{"formula": "amorphous InGaZnO4 quenched at 3 K/ps", "case": "O atom (neighbours Ga at 1.83 Å (which has 4 O), Zn at 2.01 Å (4 O), Zn at 2.05 Å (5 O), Zn at 2.30 Å (5 O)), defect-free, melt-quenched sample 8", "xc": "LAK ΔSCF on r2SCAN geometries", "remark": "not checked against measurements; a learned potential made the glass", "O 1s chemical shift in binding energy, referenced to the average of all O sites in the defect-free film [eV]": -0.27}
{"formula": "(101)-oriented α-cristobalite SiO2 with a single-silanol surface concentration of 4.9 × 10¹⁴ cm⁻²", "case": "O atom (in CH3O3S; bonded to S; accepting 2 H bonds from O) of the adsorbed product of the step OH* + MeSO3H → O3SMe* + H2O, 0.61 nm⁻² coverage", "xc": "HSE06 ΔSCF on r2SCAN+rVV10 geometries", "remark": "not checked against measurements; the product may have lower forms", "shift in oxygen 1s binding energy from that of oxygen bonded to sulfur in methanesulfonic acid vapor [eV]": -0.02}
{"formula": "amorphous SiO2 on amorphous InGaZnO4 (model 2)", "case": "O atom (bonded to 2 Ga at 1.86 to 1.96 Å and 1 Zn at 1.93 Å; 3.1 Å from the defect's centre; 3.4 Å into the amorphous InGaZnO4 from the interface) at an O vacancy with added 2 F (charge 0; 2.9 Å into the amorphous InGaZnO4 from the interface) in a stack", "xc": "PBEsol ΔSCF on HSE06 geometries", "remark": "atoms' shifts narrowly missed their lab check; one small model of the interface; includes a wider rearrangement of the stack", "ΔBE(O 1s) vs. the interior mean of defect-free amorphous InGaZnO4 [eV]": 0.01, "O 1s core-level shift in the initial-state approximation, relative to the average for atoms inside the amorphous InGaZnO4 in the absence of the defect [eV]": -0.14, "final-state contribution to the O 1s core-level shift relative to the mean line inside defect-free amorphous InGaZnO4 [eV]": 0.15}
{"formula": "amorphous In-Ga-O with In:Ga = 2:1", "case": "O atom (neighbours Ga at 1.83 Å (which has 4 O), Ga at 1.96 Å (6 O), In at 2.16 Å (6 O)), defect-free, melt-quenched sample 2", "xc": "HSE06 ΔSCF on r2SCAN geometries", "remark": "not checked against measurements; a learned potential made the glass", "O 1s chemical shift in binding energy, referenced to the average of all O sites in the defect-free film [eV]": 0.61}
{"formula": "bare Ru(0001) surface", "case": "O atom (in CHO2; bonded to C, and to Ru of the surface) of reacted HCOOH (split into CHO2 (on Ru) and H (on Ru)), 0.99 nm⁻² coverage", "xc": "RPBE ΔSCF on r2SCAN+rVV10 geometries", "remark": "not checked against measurements; other products may be lower", "O 1s CLS vs. C-bonded O in gas-phase HCOOH (WF of the adsorbate-free surface added) [eV]": -2.87}
{"formula": "bare (100) face of TiN", "case": "O atom (bonded to Ti of the surface) of adsorbed atomic O, 0.86 nm⁻² coverage", "xc": "PBEsol ΔSCF on r2SCAN+rVV10 geometries", "remark": "not checked against measurements; a bond of the surface opens", "XPS chemical shift of O 1s vs. O bonded to 2 H in H2O(g) (adsorbate-free surface work function added) [eV]": -7.91}
{"formula": "a-Al2O3 with OH coverage of 7.2 nm⁻²", "case": "O atom (bonded to H and C, and to Al of the surface) of intact adsorbed BuOH, 0.90 nm⁻² coverage", "xc": "HSE06 ΔSCF on r2SCAN+rVV10 geometries", "remark": "not checked against measurements; one small patch, and a learned potential made the glass; the surface is metastable, as it has a lower form", "core-level O 1s binding-energy shift (relative to O bonded to H and C in gaseous BuOH) [eV]": 0.87}
{"formula": "SiO2 on (001)-oriented Si", "case": "O atom (bonded to 2 Si at 1.58 to 1.81 Å with an angle of 139°; 0.0 Å from the defect's centre; 4.0 Å into the amorphous SiO2 from the interface) at an O dangling bond (backed by one Si) (charge -1; 4.0 Å into the amorphous SiO2 from the interface) in a stack", "xc": "r2SCAN ΔSCF on HSE06 geometries", "remark": "atoms' shifts narrowly missed their lab check; one small model of the interface", "O 1s core-level shift relative to the same atom in the defect-free structure [eV]": -2.50}
{"formula": "metal-insulator-metal stack (amorphous HfO2, TiN(001) electrodes, O excess of 5.2 atoms/nm²)", "case": "O atom (bonded to 1 Ti at 1.83 Å and 2 Hf at 2.07 to 2.10 Å; 2.8 Å from the defect's centre; 1.8 Å into the amorphous HfO2 from the electrode's outer plane) at interstitial O (1.8 Å into the amorphous HfO2 from the electrode's outer plane) in a stack", "xc": "r2SCAN ΔSCF", "remark": "atoms' shifts narrowly missed their lab check; one small model of the interface; the stack has a lower, rebuilt form; includes a wider rearrangement of the stack; atoms move off their sites; the shift's zero is unsure by a few tenths of an eV", "shift in the oxygen 1s core-electron binding energy from its mean between 3 and 5.5 Å from the metal in defect-free amorphous HfO2 [eV]": -0.39}
{"formula": "amorphous In-Zn-O with In:Zn = 2:1", "case": "O atom (of a hydroxyl; neighbours Zn at 2.08 Å (which has 5 O), In at 2.24 Å (5 O), Zn at 2.26 Å (5 O); H at 0.980 Å; 0.98 Å from the defect) at interstitial H (charge -1; as a hydroxyl; nearest metals Zn at 2.5 Å, Zn at 2.6 Å, In at 2.6 Å, In at 2.6 Å and In at 2.8 Å)", "xc": "r2SCAN ΔSCF", "remark": "a learned potential made the glass; it may ionize in a larger cell; metals trap two of the electrons, and in HSE06 such forms are almost never as stable as charge +1; includes a lasting rearrangement of the glass; without the cell's charged background, about 0.2 eV higher per unit of positive charge", "O 1s chemical shift in binding energy, referenced to the average of all O sites in the defect-free film [eV]": 1.11}
{"formula": "Al2O3-on-SiO2 dielectric stack on the (001) surface of silicon", "case": "O atom (bonded to 1 Si at 1.57 Å and 1 Al at 1.71 Å with an angle of 153°; 0.4 Å into the amorphous Al2O3 from the SiO2/Al2O3 interface nearest the channel's upper face) in a stack", "xc": "r2SCAN ΔSCF on HSE06 geometries", "remark": "atoms' shifts narrowly missed their lab check; one small model of the interface; includes this model's interface dipole", "O 1s CLS (ref. mean BE inside a-SiO2 on the upper channel surface) [eV]": -0.44}
{"formula": "SiO2 on 4H-SiC(1-100)", "case": "O atom (bonded to 2 Si at 1.63 to 1.65 Å with an angle of 124°; 0.3 Å into the amorphous SiO2 from the interface) in a stack", "xc": "PBEsol ΔSCF on HSE06 geometries", "remark": "atoms' shifts narrowly missed their lab check; one small model of the interface", "oxygen 1s binding energy minus its average over the interior of the amorphous SiO2 layer [eV]": -0.67, "initial-state ΔBE(O 1s) vs. mean line in the a-SiO2 interior [eV]": 0.04, "final-state part of the O 1s CLS (vs. a-SiO2 interior mean) [eV]": -0.71}
{"formula": "amorphous In-Zn-O with In:Zn = 1:2", "case": "O atom (neighbours Zn at 1.91 Å (which has 3 O), Zn at 1.95 Å (4 O), Zn at 2.00 Å (4 O), Zn at 2.07 Å (5 O); 2.73 Å from the defect) at an O vacancy (charge 0; the missing O was bonded to 1 In and 3 Zn; nearest metals In at 1.9 Å, Zn at 2.0 Å, Zn at 2.5 Å, Zn at 2.6 Å and Zn at 3.3 Å)", "xc": "r2SCAN ΔSCF", "remark": "not checked against measurements; a learned potential made the glass; the structure isn't a minimum in HSE06; includes a lasting rearrangement of the glass", "O 1s chemical shift in binding energy, referenced to the average of all O sites in the defect-free film [eV]": 0.61}
{"formula": "bare (110) face of NiAl", "case": "O atom (bonded to C; one of 2 alike) of intact adsorbed CoCp(CO)2, 1.08 nm⁻² coverage", "xc": "PBEsol ΔSCF on r2SCAN+rVV10 geometries", "remark": "not checked against measurements", "core-level O 1s binding-energy shift (relative to O bonded to C in gaseous CoCp(CO)2, after adding the adsorbate-free surface's work function) [eV]": -2.90}
{"formula": "glassy In2O3", "case": "O atom (neighbours In at 2.12 Å (which has 4 O), In at 2.16 Å (5 O), In at 2.19 Å (5 O), In at 2.55 Å (5 O); 2.62 Å from the defect) at interstitial H (charge -1; as H on metal; nearest metals In at 1.8 Å, In at 2.0 Å, In at 2.8 Å, In at 3.2 Å and In at 3.3 Å)", "xc": "LAK ΔSCF on r2SCAN geometries", "remark": "not checked against measurements; a learned potential made the glass; usually not the lowest form at this charge; without the cell's charged background, about 0.2 eV higher per unit of positive charge", "O 1s chemical shift in binding energy, referenced to the average of all O sites in the defect-free film [eV]": -0.21}
{"formula": "amorphous In-Ga-Zn-O (In:Ga:Zn = 2:3:1)", "case": "O atom (of those within 4 Å) whose 1s level changes most at an O vacancy (charge +2)", "xc": "LAK ΔSCF on r2SCAN geometries", "remark": "not checked against measurements; a learned potential made the glass; without the cell's charged background, about 0.2 eV higher per unit of positive charge; some sites include a lasting rearrangement of the glass", "mean O 1s core-level binding-energy shift over 7 sites (relative to the O mean in the defect-free film) [eV]": 0.21, "lowest O 1s core-level shift among 7 sites, relative to the mean O 1s binding energy of the defect-free film [eV]": -0.39, "O 1s chemical shift with respect to the average O 1s binding energy in the defect-free film, highest of 7 sites [eV]": 0.81}
{"formula": "monoclinic gallium oxide", "case": "pair made of O-site C and O-site C (C_{O}–C_{O}), charge -2, on the O site with 3 Ga at 1.84 to 1.94 Å, atom: O with 4 Ga at 1.89 to 2.28 Å, 2.8 Å from the defect", "xc": "r2SCAN ΔSCF", "remark": "such values missed their lab check", "ΔEB(O 1s) relative to the same site in the perfect lattice [eV]": -1.28, "O 1s binding energy minus its site-averaged value in the defect-free lattice [eV]": -1.18, "initial-state term of ΔEB(O 1s) (defective minus perfect crystal, same site) [eV]": -1.30, "final-state contribution to the O 1s core-level shift relative to the same site in the perfect crystal [eV]": 0.02}
{"formula": "sinoite (disilicon dinitride oxide)", "case": "pair made of Si-site P and a H interstitial defect (P_{Si}–H_{i}), charge -2, atom: O with 1 Si at 1.55 Å, 1.6 Å from the defect", "xc": "r2SCAN ΔSCF", "remark": "such values missed their lab check", "O 1s XPS chemical shift relative to the defect-free host [eV]": -4.52, "O 1s initial-state CLS vs. defect-free bulk [eV]": -4.03, "screening contribution to the O 1s binding-energy shift with respect to the pristine crystal [eV]": -0.49}
{"formula": "amorphous In-Ga-O with In:Ga = 1:5", "case": "O atom (neighbours Ga at 1.86 Å (which has 4 O), Ga at 1.90 Å (4 O), In at 2.10 Å (5 O); 2.21 Å from the defect) at an O vacancy holding one H (charge +1; as H on metal; the missing O was bonded to 3 Ga; nearest metals Ga at 1.9 Å, Ga at 2.1 Å, Ga at 2.3 Å, In at 3.0 Å and Ga at 3.4 Å)", "xc": "r2SCAN ΔSCF", "remark": "not checked against measurements; a learned potential made the glass; without the cell's charged background, about 0.2 eV higher per unit of positive charge", "O 1s chemical shift in binding energy, referenced to the average of all O sites in the defect-free film [eV]": 0.61}
{"formula": "amorphous In-Ga-Zn oxide (In:Ga:Zn = 4:1:1)", "case": "random atom, defect-free", "xc": "LAK ΔSCF on r2SCAN geometries", "remark": "not checked against measurements; a learned potential made the glass", "O 1s ⟨ΔEb⟩ over the 3 sites with bonds to 3 In (zero at the mean O binding energy of the film without defects) [eV]": -0.26, "chemical shift of the O 1s binding energy with respect to its average in the defect-free film, averaged over the 8 O atoms bound to 3 In and 1 Zn [eV]": -0.08, "O 1s ⟨ΔEb⟩ over the 3 sites with bonds to 4 In (zero at the mean O binding energy of the film without defects) [eV]": -0.20, "mean Zn 2p core-level binding-energy shift over 8 sites (relative to the Zn mean in the defect-free film) [eV]": -0.03, "lowest Zn 2p core-level shift among 8 sites, relative to the mean Zn 2p binding energy of the defect-free film [eV]": -0.35, "Zn 2p chemical shift with respect to the average Zn 2p binding energy in the defect-free film, highest of 8 sites [eV]": 0.29}
{"formula": "polar-oriented GaN with SiO2 overlayers", "case": "O atom (bonded to 1 Si at 1.56 Å and 1 Ga at 1.78 Å with an angle of 143°; 5.1 Å from the defect's centre; 1.7 Å into the amorphous SiO2 from the interface at the N face (000-1) of GaN) at interstitial H (charge -1; 3.7 Å into the amorphous SiO2 from the interface at the N face (000-1) of GaN) in a stack", "xc": "PBEsol ΔSCF on HSE06 geometries", "remark": "atoms' shifts narrowly missed their lab check; one small model of the interface", "O 1s core-level shift relative to the same atom in the defect-free structure [eV]": -0.33, "O 1s chemical shift due to initial-state effects, relative to the same atom in the defect-free system [eV]": -0.35, "screening part of the defect-induced O 1s core-level shift (same atom, with vs. without the defect) [eV]": 0.02}
{"formula": "amorphous In-Ga-Zn oxide (In:Ga:Zn = 2:1:1)", "case": "O atom (of a hydroxyl; neighbours Ga at 1.87 Å (which has 4 O), Ga at 1.92 Å (5 O); H at 1.004 Å; 1.0 Å from the defect) at an O vacancy holding two H (charge +2; as one H on metal and a hydroxyl; the missing O was bonded to 2 Ga and 1 Zn; nearest metals Ga at 1.8 Å, Ga at 1.9 Å, Zn at 2.1 Å, Ga at 2.5 Å and Ga at 3.7 Å)", "xc": "LAK ΔSCF on r2SCAN geometries", "remark": "a learned potential made the glass; without the cell's charged background, about 0.2 eV higher per unit of positive charge", "O 1s chemical shift in binding energy, referenced to the average of all O sites in the defect-free film [eV]": 2.07}
{"formula": "bare Ta(110) surface", "case": "O atom (in OH; bonded to H, and to 3 Ta of the surface) of reacted H2O (split into OH (on Ta) and H (on Ta)), 0.81 nm⁻² coverage", "xc": "r2SCAN ΔSCF on r2SCAN+rVV10 geometries", "remark": "not checked against measurements; other products may be lower", "XPS chemical shift of O 1s vs. O bonded to 2 H in H2O(g) (adsorbate-free surface work function added) [eV]": -2.26, "initial-state O 1s binding energy shift (vs. O bound to 2 H in gaseous H2O, work function of the adsorbate-free surface added) [eV]": 2.57, "screening contribution to the O 1s binding energy shift with respect to O bound to 2 H in gaseous H2O, with the work function of the adsorbate-free surface added [eV]": -4.83}
{"formula": "orthorhombic HfO2(100) on amorphous SiO2", "case": "added O atom (bonded to 2 Si at 1.60 to 1.66 Å with an angle of 130°; 4.1 Å into the amorphous SiO2 from the interface) at interstitial O (charge -2; 4.1 Å into the amorphous SiO2 from the interface) in a stack", "xc": "HSE06 ΔSCF", "remark": "atoms' shifts narrowly missed their lab check; one small model of the interface; atoms move off their sites; includes this model's interface dipole; not converged with the cell's size", "core-level O 1s binding-energy shift (relative to the mean line inside the orthorhombic HfO2 without the defect) [eV]": 0.05}